Relaxed structures from a DFT study of O at the coincidence interface of Rh(111) with N-terminated WC-type TaN(0001)

They can include metastable forms and reference structures, such as a clean host or a free molecule. Learned potentials proposed many of the starting structures, and made any amorphous part.

A slab (N52ORh96Ta39), relaxed in r2SCAN with the first 42 atoms held:
188
Lattice="10.7495 0 0 -5.3747 9.3093 0 0 0 33.78" pbc="T T F"
Ta 4.554 0.231 13.391
Ta 7.436 0.96 13.391
Ta -0.397 1.681 13.361
Ta 2.486 2.393 13.37
Ta 5.363 3.092 13.391
Ta 8.27 3.801 13.37
Ta 0.41 4.53 13.402
Ta 3.281 5.257 13.361
Ta 6.184 5.95 13.358
Ta -1.655 6.654 13.361
Ta 1.222 7.397 13.37
Ta 4.126 8.129 13.358
Ta -3.707 8.822 13.358
N 9.144 0.483 14.499
N 1.273 1.152 14.492
N 4.922 4.809 14.499
N -2.947 5.472 14.492
N 2.904 6.967 14.492
N 5.784 7.633 14.461
N -2.088 8.299 14.499
N 4.104 1.91 14.599
N 7.043 2.641 14.599
N -0.821 3.291 14.59
N 2.099 4.084 14.59
N -0.048 6.216 14.59
N 0.832 9.04 14.599
Rh 7.085 0.591 16.331
Rh 4.41 0.719 16.331
Rh 3.083 2.949 16.259
Rh 5.859 2.972 16.331
Rh 8.452 3.007 16.259
Rh 0.443 7.636 16.259
Rh 9.723 0.604 16.385
Rh 1.655 0.696 16.383
Rh 0.285 2.982 16.377
Rh 1.813 5.197 16.377
Rh 4.528 5.25 16.385
Rh -0.869 5.412 16.377
Rh 7.215 5.369 16.383
Rh 3.107 7.526 16.383
Rh 5.784 7.633 16.429
Rh -2.273 7.738 16.385
N 9.09 0.481 6.506
N 1.235 1.196 6.505
N 4.129 1.912 6.512
N 7.023 2.629 6.512
N -0.832 3.346 6.51
N 2.061 4.061 6.51
N 4.956 4.776 6.506
N -2.899 5.494 6.505
N -0.004 6.209 6.51
N 2.889 6.926 6.505
N 5.783 7.641 6.499
N -2.072 8.358 6.506
N 0.822 9.074 6.512
Ta 4.545 0.235 7.522
Ta 7.437 0.954 7.522
Ta -0.419 1.67 7.516
Ta 2.474 2.383 7.52
Ta 5.368 3.099 7.522
Ta 8.264 3.819 7.52
Ta 0.409 4.532 7.526
Ta 3.301 5.247 7.517
Ta 6.196 5.965 7.511
Ta -1.657 6.68 7.517
Ta 1.237 7.396 7.52
Ta 4.13 8.114 7.511
Ta -3.725 8.829 7.511
N 9.09 0.477 9.094
N 1.241 1.191 9.093
N 4.134 1.903 9.101
N 7.023 2.618 9.101
N -0.828 3.338 9.1
N 2.061 4.053 9.1
N 4.954 4.764 9.094
N -2.897 5.48 9.093
N -0.003 6.197 9.1
N 2.886 6.918 9.093
N 5.785 7.633 9.087
N -2.065 8.348 9.094
N 0.822 9.067 9.101
Ta 4.545 0.234 10.485
Ta 7.437 0.95 10.485
Ta -0.413 1.668 10.476
Ta 2.48 2.384 10.48
Ta 5.371 3.097 10.485
Ta 8.266 3.811 10.48
Ta 0.41 4.53 10.49
Ta 3.3 5.248 10.476
Ta 6.196 5.959 10.468
Ta -1.657 6.674 10.476
Ta 1.233 7.396 10.48
Ta 4.129 8.114 10.468
Ta -3.721 8.827 10.468
N 9.09 0.48 11.883
N 1.254 1.194 11.875
N 4.136 1.909 11.909
N 7.026 2.614 11.909
N -0.822 3.335 11.899
N 2.06 4.061 11.899
N 4.952 4.764 11.883
N -2.901 5.467 11.876
N -0.01 6.194 11.899
N 2.876 6.93 11.876
N 5.784 7.633 11.864
N -2.064 8.347 11.883
N 0.817 9.068 11.909
Rh 1.729 2.211 18.542
Rh 4.439 2.216 18.528
Rh 7.143 2.197 18.526
Rh -2.257 4.547 18.544
Rh 1.761 6.83 18.546
Rh 0.4 9.174 18.527
Rh -0.958 2.196 18.553
Rh 0.412 4.53 18.568
Rh 3.115 4.511 18.555
Rh 5.817 4.527 18.558
Rh 4.453 6.841 18.57
Rh -3.613 6.875 18.57
Rh -0.925 6.881 18.552
Rh -4.983 9.181 18.57
Rh -2.29 9.213 18.556
Rh 3.08 9.159 18.558
Rh 0.406 1.427 20.741
Rh 3.102 1.423 20.739
Rh 5.787 1.426 20.733
Rh 8.466 1.432 20.733
Rh 1.753 3.744 20.737
Rh 4.444 3.742 20.734
Rh 7.128 3.749 20.74
Rh -0.938 3.756 20.736
Rh -2.272 6.083 20.741
Rh 0.416 6.082 20.737
Rh 3.101 6.075 20.744
Rh -0.925 8.411 20.733
Rh 1.754 8.414 20.74
Rh 5.79 6.075 20.752
Rh -3.616 8.412 20.753
Rh 4.438 8.41 20.752
Rh 7.13 0.642 22.943
Rh 9.819 0.649 22.947
Rh 1.756 0.653 22.945
Rh 4.442 0.651 22.945
Rh 0.417 2.978 22.947
Rh 3.098 2.98 22.941
Rh 5.784 2.979 22.943
Rh 8.482 2.977 22.944
Rh -0.928 5.304 22.947
Rh 4.442 5.307 22.941
Rh 7.134 5.302 22.948
Rh -2.274 7.629 22.944
Rh 0.408 7.628 22.94
Rh 3.099 7.626 22.943
Rh 5.787 7.63 22.947
Rh 1.754 5.303 22.954
Rh -0.942 2.198 25.135
Rh 1.758 2.198 25.126
Rh 4.454 2.199 25.135
Rh 7.131 2.198 25.09
Rh -2.282 4.516 25.135
Rh 0.408 4.526 25.117
Rh 3.103 4.526 25.114
Rh 5.794 4.516 25.134
Rh -3.619 6.851 25.119
Rh -0.936 6.857 25.126
Rh 1.752 6.86 25.115
Rh 4.444 6.857 25.124
Rh -4.965 9.185 25.119
Rh -2.273 9.184 25.118
Rh 0.414 9.192 25.134
Rh 3.094 9.193 25.134
Rh 0.416 1.419 27.279
Rh 3.101 1.423 27.279
Rh -0.886 3.777 27.27
Rh 1.758 3.75 27.272
Rh 4.403 3.776 27.267
Rh -2.275 6.082 27.28
Rh 0.414 6.079 27.273
Rh 3.103 6.08 27.271
Rh 5.792 6.082 27.278
Rh -3.617 8.405 27.271
Rh -0.931 8.407 27.278
Rh 1.758 8.356 27.268
Rh 4.45 8.406 27.278
Rh 5.753 1.404 27.36
Rh 8.514 1.403 27.359
Rh 7.134 3.795 27.362
O 7.134 2.2 28.522

A slab (N52ORh96Ta39), relaxed in r2SCAN with the first 42 atoms held:
188
Lattice="10.7495 0 0 -5.3747 9.3093 0 0 0 33.78" pbc="T T F"
Ta 4.554 0.231 13.391
Ta 7.436 0.96 13.391
Ta -0.397 1.681 13.361
Ta 2.486 2.393 13.37
Ta 5.363 3.092 13.391
Ta 8.27 3.801 13.37
Ta 0.41 4.53 13.402
Ta 3.281 5.257 13.361
Ta 6.184 5.95 13.358
Ta -1.655 6.654 13.361
Ta 1.222 7.397 13.37
Ta 4.126 8.129 13.358
Ta -3.707 8.822 13.358
N 9.144 0.483 14.499
N 1.273 1.152 14.492
N 4.922 4.809 14.499
N -2.947 5.472 14.492
N 2.904 6.967 14.492
N 5.784 7.633 14.461
N -2.088 8.299 14.499
N 4.104 1.91 14.599
N 7.043 2.641 14.599
N -0.821 3.291 14.59
N 2.099 4.084 14.59
N -0.048 6.216 14.59
N 0.832 9.04 14.599
Rh 7.085 0.591 16.331
Rh 4.41 0.719 16.331
Rh 3.083 2.949 16.259
Rh 5.859 2.972 16.331
Rh 8.452 3.007 16.259
Rh 0.443 7.636 16.259
Rh 9.723 0.604 16.385
Rh 1.655 0.696 16.383
Rh 0.285 2.982 16.377
Rh 1.813 5.197 16.377
Rh 4.528 5.25 16.385
Rh -0.869 5.412 16.377
Rh 7.215 5.369 16.383
Rh 3.107 7.526 16.383
Rh 5.784 7.633 16.429
Rh -2.273 7.738 16.385
N 9.09 0.481 6.506
N 1.235 1.196 6.505
N 4.129 1.913 6.512
N 7.023 2.629 6.512
N -0.832 3.346 6.51
N 2.061 4.061 6.511
N 4.956 4.776 6.506
N -2.899 5.494 6.505
N -0.005 6.209 6.511
N 2.889 6.926 6.505
N 5.783 7.642 6.499
N -2.072 8.358 6.506
N 0.822 9.074 6.512
Ta 4.545 0.235 7.522
Ta 7.437 0.954 7.522
Ta -0.419 1.671 7.517
Ta 2.474 2.383 7.52
Ta 5.368 3.099 7.523
Ta 8.264 3.819 7.52
Ta 0.409 4.532 7.526
Ta 3.301 5.247 7.517
Ta 6.196 5.965 7.511
Ta -1.657 6.68 7.517
Ta 1.237 7.396 7.52
Ta 4.13 8.114 7.511
Ta -3.725 8.829 7.511
N 9.09 0.477 9.094
N 1.241 1.191 9.093
N 4.134 1.904 9.101
N 7.023 2.618 9.101
N -0.828 3.338 9.1
N 2.061 4.053 9.1
N 4.954 4.764 9.094
N -2.897 5.48 9.093
N -0.003 6.198 9.1
N 2.886 6.918 9.093
N 5.785 7.633 9.087
N -2.065 8.348 9.094
N 0.822 9.067 9.101
Ta 4.545 0.234 10.485
Ta 7.437 0.95 10.485
Ta -0.413 1.668 10.476
Ta 2.48 2.384 10.48
Ta 5.371 3.097 10.485
Ta 8.266 3.811 10.48
Ta 0.41 4.53 10.49
Ta 3.3 5.248 10.476
Ta 6.196 5.959 10.469
Ta -1.657 6.674 10.476
Ta 1.233 7.396 10.48
Ta 4.129 8.114 10.468
Ta -3.721 8.827 10.468
N 9.09 0.48 11.883
N 1.254 1.194 11.875
N 4.136 1.909 11.909
N 7.026 2.614 11.909
N -0.822 3.335 11.899
N 2.06 4.061 11.899
N 4.952 4.764 11.883
N -2.901 5.467 11.876
N -0.01 6.194 11.899
N 2.876 6.93 11.876
N 5.784 7.633 11.864
N -2.064 8.347 11.883
N 0.817 9.068 11.909
Rh 1.729 2.212 18.542
Rh 4.439 2.219 18.526
Rh 7.143 2.199 18.528
Rh -2.257 4.549 18.544
Rh 1.764 6.831 18.545
Rh 0.401 9.175 18.526
Rh -0.958 2.198 18.553
Rh 0.409 4.53 18.564
Rh 3.116 4.516 18.555
Rh 5.818 4.527 18.559
Rh 4.45 6.84 18.572
Rh -3.615 6.875 18.571
Rh -0.926 6.882 18.552
Rh -4.984 9.183 18.571
Rh -2.29 9.214 18.556
Rh 3.08 9.162 18.558
Rh 0.406 1.431 20.743
Rh 3.101 1.425 20.738
Rh 5.786 1.427 20.733
Rh 8.466 1.435 20.736
Rh 1.748 3.744 20.734
Rh 4.444 3.741 20.733
Rh -0.938 3.759 20.738
Rh 7.128 3.751 20.743
Rh -2.271 6.085 20.742
Rh 0.412 6.082 20.734
Rh 3.099 6.076 20.739
Rh -0.925 8.412 20.732
Rh 1.751 8.418 20.739
Rh 5.794 6.076 20.752
Rh -3.616 8.414 20.752
Rh 4.439 8.416 20.752
Rh 1.754 0.655 22.945
Rh 4.443 0.654 22.942
Rh 3.1 2.985 22.942
Rh 8.477 2.977 22.946
Rh 1.762 5.311 22.932
Rh 4.433 5.312 22.928
Rh -2.276 7.631 22.944
Rh 0.411 7.631 22.942
Rh 3.096 7.621 22.929
Rh 5.784 7.632 22.947
Rh 7.132 0.645 22.95
Rh 9.815 0.648 22.952
Rh 0.415 2.986 22.958
Rh 5.786 2.983 22.951
Rh -0.925 5.304 22.958
Rh 7.128 5.305 22.953
Rh -0.935 2.204 25.119
Rh 1.756 2.207 25.124
Rh 4.444 2.207 25.121
Rh 7.131 2.201 25.118
Rh -2.277 4.525 25.119
Rh 0.398 4.523 25.148
Rh 3.099 4.533 25.118
Rh 5.8 4.52 25.143
Rh -3.621 6.853 25.121
Rh -0.933 6.856 25.123
Rh 1.754 6.857 25.118
Rh 4.438 6.857 25.118
Rh -4.966 9.187 25.122
Rh -2.275 9.186 25.116
Rh 0.412 9.185 25.121
Rh 3.097 9.201 25.144
Rh 0.463 1.398 27.273
Rh 3.101 1.434 27.275
Rh 5.74 1.398 27.272
Rh 1.751 3.754 27.276
Rh 4.451 3.755 27.272
Rh -2.274 6.14 27.273
Rh 0.412 6.075 27.276
Rh 3.102 6.082 27.27
Rh 5.791 6.077 27.272
Rh -3.623 8.405 27.273
Rh -0.924 8.406 27.274
Rh 1.761 8.413 27.273
Rh 4.442 8.414 27.273
Rh 8.476 1.399 27.37
Rh -0.903 3.77 27.372
Rh 7.108 3.77 27.372
O 8.475 2.979 28.563

A slab (N52ORh95Ta39), relaxed in r2SCAN with the first 42 atoms held:
187
Lattice="10.7495 0 0 -5.3747 9.3093 0 0 0 33.78" pbc="T T F"
Ta 4.554 0.231 13.391
Ta 7.436 0.96 13.391
Ta -0.397 1.681 13.361
Ta 2.486 2.393 13.37
Ta 5.363 3.092 13.391
Ta 8.27 3.801 13.37
Ta 0.41 4.53 13.402
Ta 3.281 5.257 13.361
Ta 6.184 5.95 13.358
Ta -1.655 6.654 13.361
Ta 1.222 7.397 13.37
Ta 4.126 8.129 13.358
Ta -3.707 8.822 13.358
N 9.144 0.483 14.499
N 1.273 1.152 14.492
N 4.922 4.809 14.499
N -2.947 5.472 14.492
N 2.904 6.967 14.492
N 5.784 7.633 14.461
N -2.088 8.299 14.499
N 4.104 1.91 14.599
N 7.043 2.641 14.599
N -0.821 3.291 14.59
N 2.099 4.084 14.59
N -0.048 6.216 14.59
N 0.832 9.04 14.599
Rh 7.085 0.591 16.331
Rh 4.41 0.719 16.331
Rh 3.083 2.949 16.259
Rh 5.859 2.972 16.331
Rh 8.452 3.007 16.259
Rh 0.443 7.636 16.259
Rh 9.723 0.604 16.385
Rh 1.655 0.696 16.383
Rh 0.285 2.982 16.377
Rh 1.813 5.197 16.377
Rh 4.528 5.25 16.385
Rh -0.869 5.412 16.377
Rh 7.215 5.369 16.383
Rh 3.107 7.526 16.383
Rh 5.784 7.633 16.429
Rh -2.273 7.738 16.385
N 9.09 0.481 6.506
N 1.235 1.196 6.505
N 4.129 1.913 6.512
N 7.023 2.629 6.512
N -0.832 3.346 6.51
N 2.061 4.061 6.51
N 4.956 4.776 6.506
N -2.899 5.493 6.505
N -0.005 6.209 6.51
N 2.889 6.926 6.505
N 5.783 7.641 6.499
N -2.072 8.358 6.506
N 0.822 9.074 6.512
Ta 4.545 0.235 7.522
Ta 7.437 0.954 7.522
Ta -0.419 1.67 7.516
Ta 2.474 2.383 7.52
Ta 5.368 3.099 7.522
Ta 8.264 3.819 7.52
Ta 0.409 4.532 7.526
Ta 3.301 5.247 7.517
Ta 6.196 5.965 7.511
Ta -1.657 6.68 7.517
Ta 1.237 7.396 7.52
Ta 4.13 8.114 7.511
Ta -3.725 8.829 7.511
N 9.09 0.477 9.094
N 1.241 1.191 9.093
N 4.134 1.904 9.101
N 7.023 2.618 9.101
N -0.828 3.338 9.1
N 2.061 4.053 9.1
N 4.954 4.764 9.094
N -2.897 5.48 9.093
N -0.003 6.197 9.1
N 2.886 6.918 9.093
N 5.785 7.633 9.087
N -2.065 8.348 9.094
N 0.822 9.067 9.101
Ta 4.545 0.234 10.485
Ta 7.437 0.95 10.485
Ta -0.413 1.668 10.476
Ta 2.48 2.384 10.48
Ta 5.371 3.097 10.485
Ta 8.266 3.811 10.48
Ta 0.41 4.53 10.49
Ta 3.3 5.248 10.476
Ta 6.196 5.959 10.468
Ta -1.657 6.674 10.476
Ta 1.233 7.396 10.48
Ta 4.128 8.114 10.468
Ta -3.721 8.827 10.468
N 9.09 0.48 11.883
N 1.254 1.194 11.875
N 4.136 1.909 11.909
N 7.026 2.614 11.909
N -0.822 3.335 11.899
N 2.061 4.061 11.899
N 4.952 4.764 11.883
N -2.902 5.467 11.876
N -0.01 6.194 11.899
N 2.876 6.93 11.876
N 5.784 7.633 11.864
N -2.064 8.347 11.883
N 0.817 9.068 11.909
Rh 1.728 2.212 18.54
Rh 4.437 2.219 18.527
Rh 7.14 2.202 18.539
Rh -2.26 4.549 18.546
Rh 1.759 6.833 18.539
Rh -0.928 6.884 18.55
Rh 0.4 9.177 18.526
Rh -0.959 2.198 18.553
Rh 0.41 4.531 18.563
Rh 3.114 4.513 18.552
Rh 5.816 4.529 18.561
Rh 4.452 6.843 18.569
Rh -3.615 6.876 18.572
Rh -4.984 9.184 18.57
Rh -2.291 9.215 18.556
Rh 3.078 9.16 18.556
Rh 0.407 1.431 20.739
Rh 3.097 1.428 20.735
Rh 5.779 1.425 20.74
Rh 8.47 1.433 20.74
Rh 1.751 3.75 20.734
Rh 4.436 3.748 20.731
Rh -0.935 3.761 20.733
Rh 7.126 3.758 20.75
Rh -2.27 6.092 20.74
Rh 0.417 6.085 20.732
Rh 3.096 6.079 20.739
Rh -0.927 8.414 20.73
Rh 1.753 8.414 20.736
Rh 4.436 8.412 20.75
Rh 5.785 6.084 20.751
Rh -3.618 8.416 20.757
Rh 1.753 0.648 22.943
Rh 4.441 0.658 22.935
Rh 7.127 0.65 22.948
Rh 9.814 0.657 22.936
Rh 0.406 2.984 22.947
Rh 3.103 2.986 22.939
Rh 5.789 2.984 22.943
Rh 8.474 2.983 22.945
Rh -0.934 5.312 22.943
Rh 1.752 5.307 22.95
Rh 4.444 5.315 22.938
Rh 7.133 5.309 22.942
Rh -2.28 7.637 22.948
Rh 0.405 7.634 22.94
Rh 3.099 7.633 22.942
Rh 5.787 7.638 22.952
Rh -0.922 2.197 25.126
Rh 1.758 2.192 25.086
Rh 4.431 2.202 25.123
Rh 7.128 2.203 25.119
Rh -2.282 4.537 25.105
Rh 0.416 4.522 25.133
Rh 3.091 4.522 25.128
Rh 5.788 4.538 25.103
Rh -0.945 6.868 25.123
Rh 1.751 6.858 25.113
Rh 4.449 6.867 25.122
Rh 0.398 9.194 25.105
Rh 3.103 9.193 25.105
Rh -3.621 6.894 25.16
Rh -4.934 9.183 25.162
Rh -2.306 9.182 25.163
Rh -2.267 6.073 27.247
Rh 5.777 6.074 27.246
Rh -0.882 8.405 27.25
Rh 4.398 8.408 27.249
Rh 0.349 1.409 27.319
Rh 3.16 1.411 27.317
Rh 5.789 1.423 27.269
Rh 8.472 1.427 27.268
Rh -0.978 3.784 27.267
Rh 4.489 3.782 27.264
Rh 7.131 3.762 27.264
Rh 0.411 6.079 27.278
Rh 3.101 6.08 27.277
Rh 1.757 8.408 27.266
Rh 1.755 3.783 27.354
O 1.754 2.123 28.471

A slab (N52ORh96Ta39), relaxed in r2SCAN with the first 42 atoms held:
188
Lattice="10.7495 0 0 -5.3747 9.3093 0 0 0 33.78" pbc="T T F"
Ta 4.554 0.231 13.391
Ta 7.436 0.96 13.391
Ta -0.397 1.681 13.361
Ta 2.486 2.393 13.37
Ta 5.363 3.092 13.391
Ta 8.27 3.801 13.37
Ta 0.41 4.53 13.402
Ta 3.281 5.257 13.361
Ta 6.184 5.95 13.358
Ta -1.655 6.654 13.361
Ta 1.222 7.397 13.37
Ta 4.126 8.129 13.358
Ta -3.707 8.822 13.358
N 9.144 0.483 14.499
N 1.273 1.152 14.492
N 4.922 4.809 14.499
N -2.947 5.472 14.492
N 2.904 6.967 14.492
N 5.784 7.633 14.461
N -2.088 8.299 14.499
N 4.104 1.91 14.599
N 7.043 2.641 14.599
N -0.821 3.291 14.59
N 2.099 4.084 14.59
N -0.048 6.216 14.59
N 0.832 9.04 14.599
Rh 7.085 0.591 16.331
Rh 4.41 0.719 16.331
Rh 3.083 2.949 16.259
Rh 5.859 2.972 16.331
Rh 8.452 3.007 16.259
Rh 0.443 7.636 16.259
Rh 9.723 0.604 16.385
Rh 1.655 0.696 16.383
Rh 0.285 2.982 16.377
Rh 1.813 5.197 16.377
Rh 4.528 5.25 16.385
Rh -0.869 5.412 16.377
Rh 7.215 5.369 16.383
Rh 3.107 7.526 16.383
Rh 5.784 7.633 16.429
Rh -2.273 7.738 16.385
O 0.035 9.3 5.403
N 0.768 9.09 6.419
N 9.052 0.462 6.504
N 1.207 1.206 6.499
N 4.09 1.992 6.511
N 6.967 2.611 6.498
N -0.827 3.36 6.525
N 2.058 4.069 6.517
N 4.937 4.798 6.499
N -2.922 5.462 6.501
N -0.039 6.23 6.498
N 2.866 6.966 6.501
N 5.79 7.622 6.495
N -2.139 8.296 6.505
Ta 4.482 0.251 7.516
Ta -0.454 1.675 7.525
Ta 2.446 2.37 7.53
Ta 5.367 3.102 7.498
Ta 8.257 3.78 7.52
Ta 0.418 4.563 7.535
Ta 3.278 5.259 7.511
Ta 6.188 5.96 7.497
Ta -1.666 6.674 7.486
Ta 4.143 8.115 7.499
Ta -3.745 8.863 7.521
Ta 7.484 0.98 7.58
Ta 1.261 7.347 7.576
N 0.83 9.063 9.04
N 9.092 0.492 9.107
N 1.244 1.188 9.1
N 4.129 1.879 9.095
N 7.041 2.62 9.108
N -0.831 3.338 9.111
N 2.062 4.05 9.106
N 4.955 4.763 9.088
N -2.896 5.484 9.085
N 0.014 6.188 9.105
N 2.882 6.908 9.1
N 5.778 7.639 9.085
N -2.061 8.372 9.089
Ta 4.549 0.232 10.479
Ta 7.435 0.951 10.487
Ta -0.413 1.67 10.481
Ta 2.481 2.382 10.483
Ta 5.372 3.094 10.478
Ta 8.266 3.815 10.482
Ta 0.41 4.528 10.495
Ta 3.301 5.245 10.477
Ta 6.196 5.96 10.464
Ta -1.656 6.677 10.468
Ta 1.232 7.396 10.482
Ta 4.126 8.114 10.468
Ta -3.721 8.827 10.471
N 9.089 0.479 11.883
N 1.257 1.193 11.877
N 4.138 1.907 11.907
N 7.024 2.615 11.909
N -0.823 3.336 11.902
N 2.062 4.062 11.9
N 4.954 4.763 11.88
N -2.902 5.471 11.874
N -0.012 6.196 11.899
N 2.876 6.929 11.875
N 5.783 7.632 11.863
N -2.062 8.347 11.88
N 0.816 9.068 11.909
Rh 1.728 2.213 18.543
Rh 4.437 2.22 18.527
Rh 7.141 2.201 18.527
Rh -2.259 4.551 18.544
Rh 1.759 6.834 18.543
Rh 0.399 9.177 18.527
Rh -0.959 2.199 18.552
Rh 0.409 4.532 18.564
Rh 3.114 4.514 18.553
Rh 5.815 4.53 18.558
Rh 4.452 6.845 18.572
Rh -3.615 6.877 18.572
Rh -0.928 6.885 18.553
Rh -4.984 9.185 18.571
Rh -2.291 9.216 18.558
Rh 3.079 9.162 18.557
Rh 0.403 1.434 20.742
Rh 3.099 1.43 20.74
Rh 5.783 1.431 20.732
Rh 8.464 1.437 20.733
Rh 4.438 3.749 20.733
Rh -0.939 3.763 20.735
Rh 1.75 3.752 20.735
Rh 7.125 3.756 20.74
Rh -2.273 6.089 20.742
Rh 0.415 6.086 20.735
Rh 3.096 6.08 20.742
Rh -0.927 8.416 20.734
Rh 1.752 8.416 20.74
Rh 5.786 6.08 20.753
Rh -3.619 8.418 20.753
Rh 4.434 8.414 20.753
Rh 1.752 0.66 22.947
Rh 4.439 0.658 22.943
Rh 7.126 0.655 22.943
Rh 9.816 0.657 22.945
Rh 3.097 2.987 22.944
Rh 5.786 2.984 22.944
Rh 8.474 2.982 22.945
Rh 4.439 5.312 22.945
Rh 7.131 5.31 22.947
Rh -2.278 7.637 22.945
Rh 0.406 7.637 22.944
Rh 3.094 7.637 22.946
Rh 5.784 7.639 22.949
Rh 0.41 2.986 22.951
Rh -0.933 5.309 22.951
Rh 1.751 5.311 22.951
Rh -0.937 2.208 25.126
Rh 1.753 2.211 25.127
Rh 4.439 2.21 25.125
Rh 7.125 2.207 25.125
Rh -2.28 4.533 25.126
Rh 0.407 4.536 25.128
Rh 3.095 4.537 25.126
Rh 5.782 4.534 25.124
Rh -3.623 6.862 25.125
Rh -0.938 6.864 25.126
Rh 1.748 6.865 25.126
Rh 4.437 6.864 25.125
Rh -4.967 9.193 25.125
Rh -2.279 9.192 25.124
Rh 0.405 9.192 25.125
Rh 3.093 9.192 25.124
Rh 0.41 1.434 27.279
Rh 3.097 1.434 27.278
Rh 5.785 1.434 27.278
Rh 8.473 1.434 27.277
Rh -0.933 3.762 27.28
Rh 1.753 3.761 27.28
Rh 4.441 3.761 27.277
Rh 7.13 3.762 27.278
Rh -2.277 6.089 27.279
Rh 0.411 6.088 27.28
Rh 3.098 6.088 27.278
Rh 5.785 6.089 27.277
Rh -3.621 8.415 27.277
Rh -0.932 8.415 27.277
Rh 1.755 8.414 27.278
Rh 4.442 8.415 27.277
